When double perovskite La2CoIrO6 is calculated with r²SCAN, the absolute value of the spin moment μS at the Ir site (SOC included) is 0.26 Bohr magnetons and the net μ_spin (SOC) is 3.10 μB per formula unit.

We ran r²SCAN on LaScIrO6 in #163 and found that its absolute value of the spin moment μS at the Ir site (SOC included) is 1.09 Bohr magnetons and its absolute value of the spin moment μS at the O site (SOC included) is 0.16 Bohr magnetons.

When RbIrHCl6 in Pm is calculated with r2SCAN+rVV10, the absolute value of the spin moment μS at the Ir site (SOC included) is 0.28 Bohr magnetons.

We ran r²SCAN on CuIrO4 in #109 and found that its absolute value of the spin moment μS at the Ir site (SOC included) is 0.31 Bohr magnetons.

When Fr2CoCl6 in #225 is calculated with r2SCAN+U+rVV10, the absolute value of the spin moment μS at the Co site (SOC included) is 1.49 Bohr magnetons.

When Tl2IrBr2F4 in #12 is calculated with r2SCAN+rVV10, the absolute value of the spin moment μS at the Ir site (SOC included) is 0.34 Bohr magnetons and the net μ_spin (SOC) is 0.66 μB per formula unit.

We ran r²SCAN on Cs3NaIrO6 in #167 and found that its absolute value of the spin moment μS at the Ir site (SOC included) is 0.22 Bohr magnetons.

When Y5Ir2O12 in #12 is calculated with r²SCAN, the absolute value of the spin moment μS at the Ir site (SOC included) is 0.47 Bohr magnetons.

When La2NiIrO6 in P-1 is calculated with r2SCAN+U, the absolute value of the spin moment μS at the Ir site (SOC included) is 0.15 Bohr magnetons.

We ran r2SCAN+rVV10 on K2IrBr2Cl4 in #139 and found that its absolute value of the spin moment μS at the Ir site (SOC included) is 0.12 Bohr magnetons and its net μ_spin (SOC) is 0.26 μB per formula unit.

We ran r²SCAN on SrIrF6 in #2 and found that its absolute value of the spin moment μS at the Ir site (SOC included) is 0.09 Bohr magnetons and its net μ_spin (SOC) is 0.17 μB per formula unit.

When Rb2IrO2F4 in #12 is calculated with r²SCAN, the absolute value of the spin moment μS at the Ir site (SOC included) is 0.16 Bohr magnetons and the absolute value of the spin moment μS at the O site (SOC included) is 0.13 Bohr magnetons.

When Mn2PaNbO8 in #1 is calculated with r2SCAN+U, the absolute value of the spin moment μS at the Mn site (SOC included) is 3.27 Bohr magnetons.

We ran r2SCAN+U on Ba2NiIr3O12 in #12 and found that its absolute value of the spin moment μS at the Ni site (SOC included) is 0.14 Bohr magnetons and its net μ_spin (SOC) is 0.54 μB per formula unit.

When CsIrHF6 in #1 is calculated with r²SCAN, the absolute value of the spin moment μS at the Ir site (SOC included) is 0.21 Bohr magnetons and the net μ_spin (SOC) is 0.45 μB per formula unit.

We ran r²SCAN on Li2IrCl6 (lithium hexachloroiridate(IV)) in #58 and found that its absolute value of the spin moment μS at the Ir site (SOC included) is 0.32 Bohr magnetons and its net μ_spin (SOC) is 0.63 μB per formula unit.